MgNiO₂ (P4/mmm), neutral v_Ni / r2SCAN+U with the RPA's correction / Ni vacancy formation energy with RPA correction: 3.30 eV